r2SCAN run on La2NiTiO6 [P21/c], (010) surface, 8.3 Å film finished: largest single-site spin moment (m_max) = 1.658 Bohr magnetons
r2SCAN+rVV10 run on NaLi2Sb(110) [Fm-3m], 12.0 Å thick finished: electron affinity χ = 2.82 eV
PET-MAD-S 1.6 (machine-learned potential) run on ordered Hf0.4Zr0.6N [I4/mmm] finished: VRH shear modulus G = 131.8 GPa, Young's modulus E in the Hill approximation = 328.2 GPa, elastic stiffness c11 = 380.6 GPa, elastic stiffness c12 = 188.6 GPa, elastic stiffness c13 = 76.32 GPa, elastic stiffness c33 = 492.6 GPa
HSE06 run on ordered GaP0.8Sb0.2(010) [Cm], 7.9 Å thick finished: theoretical min. direct gap = 1.994 eV